Computed values

the F interstitial at the (011) twin boundary of C54-type TiSi2 (one solute atom per 1.13 nm², with a the shortest axis and c the longest) was studied in RPBE (remark: not checked against measurements), where its segregation energy for the energetically preferred site, interstitial solute in bulk TiSi2 as reference (negative = stable segregation) equals -1.12 eV.